First-principles data

α-cristobalite SiO2(101) with 4.9 single silanols per nm², etch step (*O)3Si(OH) + HBr(g) → (*O)3SiBr + H2O(g) (HBr replacing OH), 1.63 nm² cell
functional: transition-state theory on ωB97M-V//r2SCAN+rVV10 with a CCSD(T) cluster correction
remark: r2SCAN+rVV10 missed its lab check on barriers
lg(r/s⁻¹) per free surface site at 25 °C, starting from the gas at a pressure of 1 Torr: -13.8
lg(r/s⁻¹) per free surface site at 250 °C, starting from the gas at a pressure of 1 Torr: -6.9
lg(r/s⁻¹) per free surface site at 600 °C, starting from the gas at a pressure of 1 Torr: -3.1
log10 k (k in s⁻¹) at 25 °C, starting from the adsorbed state: -7.3
log10 k (k in s⁻¹) at 250 °C, starting from the adsorbed state: 1.3

zinc-blende InP, tantalum atom occupying an indium lattice site (Ta(In)), charge +2, no free-carrier scattering
functional: HSE06 (partly with r2SCAN force constants) + T-matrix and Boltzmann transport
remark: the same calculation in r2SCAN missed its lab check on dopants that give free carriers; the defect's scattering is probably a little low; from a small supercell, whose images affect the defect strongly
300 K lattice thermal conductivity at a defect density of 1E17 cm-3: 71.4 W/(m·K)
300 K lattice thermal conductivity at a defect density of 1E18 cm-3: 68.9 W/(m·K)
κL at 300 K with 1 × 10¹⁹ defects/cm³: 53.3 W/(m·K)
lattice contribution to the thermal conductivity at 300 K with 1 × 10²⁰ defects per cm³: 24.9 W/(m·K)
phonon thermal conductivity at 300 K and a defect density of 1 × 10²¹ cm⁻³: 10.3 W/(m·K)

Ga2O3 in the amorphous phase, Ga atom (with a share of the trapped electrons; neighbours O at 1.87, 1.91 and 1.95 Å; nearest metal Ga at 2.52 Å; 1.26 Å from the defect) at an O vacancy (charge 0; the missing O was bonded to 3 Ga; nearest metals Ga at 1.3 Å, Ga at 1.7 Å, Ga at 2.4 Å, Ga at 3.3 Å and Ga at 3.7 Å)
functional: HSE06 on r2SCAN geometries
remark: such values missed their lab check; a learned potential made the glass; the sign means little, as η is near 1
⁷¹Ga quadrupolar coupling constant C_Q: 25.5 MHz
EFG asymmetry parameter η: 0.96

Sn_Ir in IrSi(011) (Si-terminated, site depth 0.8 Å), axes b < a < c, Sn relaxes off the site
functional: RPBE on rescaled rev-vdW-DF2 geometries
remark: the same calculation in rev-vdW-DF2 missed its lab check on pure metals
substitutional defect formation energy with chemical potentials from solid α-Sn and solid Ir: 0.53 eV